Computed values

Within rev-vdW-DF2, solid C7H20BNOSi (SMILES [BH3-][N+]1([Si](C)(C)C)CCOCC1) (P21/c molecular crystal with 4 formula units in the primitive unit cell) is found to have a density of 1.101 g/cc, a unique-axis lattice constant of 11.517 angstrom and a wavenumber of the softest optical mode at Γ of 30 cm-1.
Within r2SCAN ΔSCF on r2SCAN+rVV10 geometries, a C atom (bonded to 3 H and N) of intact adsorbed MeNH2 on 0.25 ML O(hcp)/Ru(0001)-(2×2) (surface coverage 0.99 nm⁻²) (remark: its lab check passed, but had no case like this) is found to have a C 1s binding energy (referenced to the Fermi level, calibrated to one measured line) of 285.67 eV.
Within r2SCAN+rVV10 on rev-vdW-DF2 geometries, an ordered monolayer of the carboxylic acid C7HF5O2 (R-COOH → RCOO* + ½ H2, R = pentafluorophenyl) on bare Co(0001) surface (surface density 3.81 molecules per nm², 2 in each cell) (remark: not checked against measurements) is found to have a reaction energy per molecule relative to the uncoated surface and gas-phase molecules (negative = favorable) of -1.67 eV and a work function Φ of the uncoated substrate of 5.11 eV.
Within DD-RSH-CAM, potassium replacing silicon in sinoite (Si2ON2) (remark: the host's gap may be too wide) is found to have a (+1/0) donor level above the valence band of 2.27 eV, a (+1/0) donor level below the conduction band of 5.85 eV, a (0/-1) acceptor level above the valence band of 2.99 eV and a (0/-1) acceptor level below the conduction band of 5.14 eV.
An I atom (bonded to Ti, and to Ti of the surface; one of 4 alike) of intact adsorbed TiI4 on clean C54 TiSi2(001) surface (surface coverage 0.64 nm⁻²) was studied in RPBE ΔSCF on r2SCAN+rVV10 geometries (remark: not checked against measurements; the thin slab distorts; the surface is metastable, as it has a lower form; partly dissociated, with a bond stretched by over 18%), where its core-level I 3d5/2 binding-energy shift (relative to I bonded to Ti in gaseous titanium tetraiodide, after adding the adsorbate-free surface's work function) equals -2.79 eV.
The band of the Ge-H stretch of GeH bonded to Ge and two Si (one mode per cell) at the reacting site after the step Si-H* + Hf(NEtMe)4 → Si-Hf(NEtMe)3* + HNEtMe on H:Si0.5Ge0.5(100)-2×1 with both atoms of every dimer singly H-terminated (lateral cell size 1.2 nm²) was studied in PBEsol (remark: not checked against measurements; one random arrangement of the alloy; the product may have lower forms), where its infrared intensity I⊥ (per cell, field perpendicular to the surface plane) equals 23 km/mol.
Within G0W0@ωB97X-D3(BJ)//ωB97X-D3(BJ), gaseous PtBr3 (name: platinum tribromide) (remark: not checked against measurements) is found to have a binding energy of occupied level 7, counted from the highest, with levels of like energy grouped of 10.8 eV, a binding energy of occupied level 8, counted from the highest, with levels of like energy grouped of 11.2 eV, a binding energy of occupied level 9, counted from the highest, with levels of like energy grouped of 11.3 eV, a binding energy of occupied level 10, counted from the highest, with levels of like energy grouped of 11.4 eV, a binding energy of occupied level 11, counted from the highest, with levels of like energy grouped of 11.7 eV and a binding energy of occupied level 12, counted from the highest, with levels of like energy grouped of 12.1 eV.
BP (F-43m) with S on 3.12% of the P sites (1.3×10²¹ cm⁻³) (periodic array of neutral dopants, at the undoped r2SCAN lattice, no spin-orbit coupling) was studied in HSE06 on r2SCAN geometries (remark: not checked against measurements), where its free-electron count per dopant equals 1 and its calculated intrinsic band gap of the host material equals 1.961 eV.
Within harmonic transition-state theory on rev-vdW-DF2, the surface reaction HCOOH_ads → CHOH_ads + O_ads on Ir(211) with 1.8 × 10¹⁴ cm⁻² of preadsorbed CH2CHCH2 (simulation cell of 1.09 nm² in the surface plane) (remark: this method missed its lab check on clean surfaces' barriers; any barrier to entering the layer is left out) is found to have a decadic logarithm of the reactive sticking coefficient at 300 °C in the absence of blocking by the layer of -1.6.
Molybdenum diffusion via vacancies in hexagonal tantalum nitride TaN in P-62m, #189 (on the Ta sublattice, in a pair with one Ta vacancy) was studied in RPBE on r2SCAN geometries (remark: not checked against measurements; activation energies built on it missed their lab check), where its in-plane migration barrier, (001) plane equals 4.17 eV, its Em (3D), upper bound equals 5.17 eV and its peak energy of the highest impurity–vacancy exchange step, measured from the most strongly bound impurity–vacancy pair equals 3.51 eV.
Within r2SCAN on HSE06 geometries, Au on Si's site next to In on Si's site in diamond cubic Si in Fd-3m (charge +1, spin 1/2, about Cs symmetry, nucleus: Si with 4 Si at 2.33 to 2.36 Å, 6.19 Å from the atom with the most spin, mean of 2 alike) (remark: the isotropic part lacks core polarization) is found to have an isotropic hyperfine constant a(²⁹Si) of -9.41 MHz and an axial spin-dipolar term b of the ²⁹Si A-tensor (A∥ = a_iso + 2b) of -3.69 MHz.
Within PBEsol (partly with r2SCAN force constants) + T-matrix, gold replacing gallium in gallium arsenide GaAs (neutral charge state, spin magnetic moment 2 μB) (remark: not checked against measurements; leaves out scattering by the defect's spin or reorientation; rough, as its electronic state depends on the k-points) is found to have a lowest resonance frequency of phonon scattering from scattering phase shifts, sharp and broad resonances alike of 1.3 THz.
Within HSE06 on r2SCAN geometries, an O atom (bonded to 2 Ga and 1 Zn; 3.53 Å from the defect) at an O vacancy holding two H (charge +2; as one H on metal and a hydroxyl; the missing O was bonded to 3 Ga and 1 Zn; nearest metals Ga at 1.8 Å, Ga at 2.0 Å, Ga at 2.4 Å, Zn at 2.7 Å and Ga at 3.5 Å) in amorphous In-Ga-Zn-O (In:Ga:Zn = 1:4:1) (remark: such values missed their lab check; a learned potential made the glass) is found to have an oxygen-17 quadrupolar coupling C_Q of 6.42 MHz.
An O atom (bonded to 1 In and 3 Zn; 3.26 Å from the defect) at an O vacancy (charge +2; the missing O was bonded to 4 In; nearest metals In at 2.2 Å, In at 2.3 Å, In at 2.4 Å, In at 2.8 Å and Zn at 3.2 Å) in a-InZnO (In:Zn = 1:1) was studied in r2SCAN (remark: not checked against measurements; a learned potential made the glass; without the cell's charged background, about 0.2 eV higher per unit of positive charge; with the core hole its sign may differ), where its O 1s XPS binding energy shift (initial-state approximation) referenced to the mean of all O sites in the defect-free film equals 0.98 eV and its initial-state ΔBE(O 1s) vs. the same atom without the defect equals 0.35 eV.
Within ωB97M-V/SMD//B3LYP-D4, the cleavage of the Si–Si bond in the Si cluster model Si(SiH3)(OH)2-SiH3 by HF in water (with 1 more explicit water and 1 M etchant, adduct-forming associative path) (remark: this method missed its lab check) is found to have a largest free energy barrier at 25 °C measured from the reactants or any preceding minimum of 88.6 kJ/mol, a log10 of the Eyring rate constant per bond (s⁻¹) at 25 °C and 1 M etchant of -2.7 and a log k2 (Eyring, per bond, k2 in M⁻¹ s⁻¹, 25 °C, infinite dilution) of -2.7.
Hf on Al's site next to O on N's site in wurtzite AlN in P63mc (charge 0, Cs symmetry) was studied in RPBE at r2SCAN's lattice, where its ⟨d(O–Al)⟩ over 2 Al neighbors of the defect O equals 1.794 angstrom.